Simulation summary

When amorphous Si69Al31 oxynitride with 26% N is calculated with DFT-HSE06 (remark: a learned potential made the glass), the calculated gap with tail states is 4.771 eV.
When amorphous Si62Al31Y7 oxynitride with 26% N is calculated with DFT-HSE06 (remark: a learned potential made the glass), the calculated gap with tail states is 4.616 eV.
We ran DFT-HSE06 on amorphous silicon scandium oxynitride (Sc/(Si+Sc) = 0.05, N/(N+O) = 0.23) (remark: a learned potential made the glass) and found that its calculated gap with tail states is 4.531 eV.
When amorphous Si0.7La0.3O1.85 is calculated with DFT-HSE06 (remark: a learned potential made the glass), the calculated gap with tail states is 5.968 eV.
When amorphous Si59Al21Ta20 oxide is calculated with DFT-HSE06 (remark: a learned potential made the glass), the calculated gap with tail states is 4.791 eV.
When amorphous Si47La44Mg9 oxynitride with 18% N is calculated with DFT-HSE06 (remark: a learned potential made the glass), the calculated gap with tail states is 4.608 eV.
We ran DFT-HSE06 on amorphous lanthanum silicon oxynitride (Si/(La+Si) = 0.42, N/(N+O) = 0.1) (remark: a learned potential made the glass) and found that its calculated gap with tail states is 4.503 eV.
We ran DFT-r2SCAN on amorphous Mg57Si43 oxide (remark: a learned potential made the glass) and found that its calculated gap with tail states is 4.280 eV.
We ran DFT-HSE06 on amorphous Na–Si–O (22.2 at.% Na, 22.2 at.% Si and 55.6 at.% O) (remark: a learned potential made the glass) and found that its calculated gap with tail states is 5.22 eV.
We ran DFT-HSE06 on amorphous lanthanum silicon oxynitride (Si/(La+Si) = 0.44, N/(N+O) = 0.11) (remark: a learned potential made the glass) and found that its calculated gap with tail states is 4.695 eV.
When amorphous Si0.65Al0.27Ti0.08O1.865 is calculated with DFT-r2SCAN (remark: a learned potential made the glass), the calculated gap with tail states is 3.248 eV.
We ran DFT-HSE06 on amorphous silicon strontium scandium oxynitride (Sr/(Si+Sr+Sc) = 0.26, Sc/(Si+Sr+Sc) = 0.25, N/(N+O) = 0.22) (remark: a learned potential made the glass) and found that its calculated gap with tail states is 4.339 eV.
We ran DFT-HSE06 on amorphous Si0.9Sc0.1O1.95 (remark: a learned potential made the glass) and found that its calculated gap with tail states is 5.983 eV.
When amorphous silicon scandium lanthanum oxynitride (Sc/(Si+Sc+La) = 0.2, La/(Si+Sc+La) = 0.07, N/(N+O) = 0.23) is calculated with DFT-HSE06 (remark: a learned potential made the glass), the calculated gap with tail states is 4.761 eV.
We ran DFT-r2SCAN on amorphous Al0.62Mg0.17La0.15Si0.06O1.445 (remark: a learned potential made the glass) and found that its calculated gap with tail states is 4.085 eV.
When amorphous Mg53Si47 oxide is calculated with DFT-HSE06 (remark: a learned potential made the glass), the calculated gap with tail states is 5.537 eV.
When amorphous Al0.56Y0.34Si0.1O1.55 is calculated with DFT-HSE06 (remark: a learned potential made the glass), the calculated gap with tail states is 5.258 eV.
We ran DFT-HSE06 on amorphous aluminum tantalum silicon oxide (Ta/(Al+Ta+Si) = 0.25, Si/(Al+Ta+Si) = 0.07) (remark: a learned potential made the glass) and found that its calculated gap with tail states is 5.221 eV.
When amorphous Si0.56Al0.39Ti0.05O1.805 is calculated with DFT-HSE06 (remark: a learned potential made the glass), the calculated gap with tail states is 4.879 eV.
We ran DFT-HSE06 on amorphous Si0.68Y0.25Al0.07O1.84 (remark: a learned potential made the glass) and found that its calculated gap with tail states is 5.853 eV.
When amorphous Si0.82Sc0.18O1.91 is calculated with DFT-r2SCAN (remark: a learned potential made the glass), the calculated gap with tail states is 4.409 eV.
When amorphous Al57Si25Y18 oxide is calculated with DFT-r2SCAN (remark: a learned potential made the glass), the calculated gap with tail states is 4.230 eV.
When amorphous Si0.92Sc0.08O1.96 is calculated with DFT-HSE06 (remark: a learned potential made the glass), the calculated gap with tail states is 6.264 eV.
When amorphous Si47Y38Mg15 oxide is calculated with DFT-HSE06 (remark: a learned potential made the glass), the calculated gap with tail states is 5.536 eV.